compound, symmetry, theory, remark, result, measured
zirconium bromide (ZrBr3), P63/mcm, optB88-vdW//rev-vdW-DF2, not checked against measurements; has imaginary modes; open d shells are described poorly without a U, formation energy (from solid Zr and Br₂ gas) -1.7 eV/atom, -
MoAl4, Cm, rev-vdW-DF2, -, formation energy -0.2 eV/atom, -
Sc3P2, Pnma, rev-vdW-DF2, not checked against measurements, formation energy (from solid Sc and black phosphorus) -1.4 eV/atom, -
zirconium iodide (ZrI3), P63/mcm, rev-vdW-DF2, not checked against measurements; has imaginary modes, formation energy (from solid Zr and I₂ gas) -1.3 eV/atom, -
tantalum nitride (Ta4N5), I4/m, RPBE//rev-vdW-DF2, not checked against measurements, formation energy -0.9 eV/atom, -
scandium carbide (Sc2C), P-3m1, rev-vdW-DF2, not checked against measurements, formation energy -0.5 eV/atom, -
hexagonal VSi2, -, optB88-vdW//rev-vdW-DF2, -, formation energy -0.3 eV/atom, formation enthalpy = -0.434 eV/atom (298 K)
vanadium chloride (VCl2), C2/m, optB88-vdW//rev-vdW-DF2, not checked against measurements; open d shells are described poorly without a U, formation energy -1.4 eV/atom, VCl2 (P-3m1): formation enthalpy = -462 kJ/mol
cubic Laves phase ScAl2, -, r2SCAN+rVV10//rev-vdW-DF2, "counts from a magnetic state of an element, which rev-vdW-DF2 finds nonmagnetic", formation energy -0.5 eV/atom, formation enthalpy = -141.6 kJ/mol (reaction calorimetry)
NbZn16, Cmcm, RPBE//rev-vdW-DF2, not checked against measurements, formation energy 0.0 eV/atom, -
molybdenum phosphide (MoP), P-6m2, PBEsol on rescaled r2SCAN geometries, -, formation energy -0.8 eV/atom, -
γ-ZnCl2, -, rev-vdW-DF2, not checked against measurements; has imaginary modes, formation energy -1.3 eV/atom, ZnCl2 (phase not stated): formation enthalpy = -416.17 kJ/mol (298 K)
AlB2-type ZrB2, -, rev-vdW-DF2, not checked against measurements, formation energy -1.0 eV/atom, formation enthalpy = -1.118 eV/atom (AlB2 type)
NiAl3, Pnma, r2SCAN+rVV10//rev-vdW-DF2, -, formation energy -0.4 eV/atom, "formation enthalpy = -36 kcal/mol (orthorhombic, 298 K)"
nickel silicide (Ni2Si), Pnma, PBEsol on rescaled r2SCAN geometries, -, formation energy -0.6 eV/atom, "formation enthalpy = -132 kJ/mol (anti-PbCl2 type, low-temperature form, 298 K)"
niobium nitride (NbN), P-6m2, RPBE on rescaled r2SCAN geometries, -, formation energy -1.0 eV/atom, NbN (phase not stated): formation enthalpy = -59 kcal/mol (298 K)